DFT results

Within r2SCAN+rVV10, the reaction O-SiH3* + Me2NNH2 → O-SiH2(NHNMe2)* + H2 (co-reactant's ligand exchange; following O-H* + SiH3(NiPr2) → O-SiH3* + HNiPr2; the grafted Si is bonded to one O of the surface) on α-cristobalite SiO₂(101) surface with 4.9 single silanol groups/nm² (1.63 nm² cell) (remark: this method missed its lab check on barriers) is found to have an activation barrier (from the adsorbed state) of 1.42 eV, a transition-state energy (relative to the separated reactants) of 0.46 eV and a reverse barrier (from the adsorbed products) of 1.43 eV.